Computed values

MgZnO2 (11-20) (space group #160), slab thickness = 8.1 Å; r2SCAN+rVV10; electron affinity: 3.35 eV
YScN2 (space group P-1), neutral Sc-on-Y antisite (site 2 of 2), 24-atom cell, from the pure elements; SevenNet-0 (machine-learned potential); formation energy: -0.44 eV
InGa2Al3N6 (space group #1), Mg on the Ga site (site 2 of 2), on 1 of 4 sublattice sites; GGA-PBE; lattice constant a: 3.216 Å; lattice constant b: 5.253 Å; lattice constant c: 8.638 Å; mean distance from the doped site to its 4 nearest neighbours: 2.041 Å; change in volume per atom: 1.018 %
Cd2HgSTe2 (010) (space group #44), slab thickness = 4.5 Å; DFT-LDA; surface energy: 0.30 J/m2
CuAl3 (space group #221); DFT-LDA; density of states within about 0.4 eV of the Fermi level: 0.348 states/eV per atom
InGa6As2Sb5 (space group R3m), neutral Sb-on-As antisite (next to 1 Ga and 3 In), 42-atom cell, from the pure elements; r2SCAN meta-GGA; formation energy: 0.53 eV
B1 ZrN (001), slab thickness = 9.1 Å; DFT-LDA (remark: doubtful: it includes the strain energy of another functional's geometry); surface energy: 1.88 J/m2
B33 ZrNi (010) (space group #63), slab thickness = 14.8 Å; GGA-PBEsol; density of states within about 0.2 eV of the Fermi level: 0.886 states/eV per atom